formula & case & method & remark & (+2/+1) charge transition level above the VBM of 4H-SiC [eV] \\
\hline
substitutional Si on the C site near the interface of nitrided SiO$_{2}$ on 4H-SiC(11$\bar{2}$0) & 6.8 Å into the 4H-SiC from interface 2, at a site bonded to 4 Si & TASK & one site in one model; one charge is only metastable; the same calculation in HSE06 missed its lab check & -0.35 \\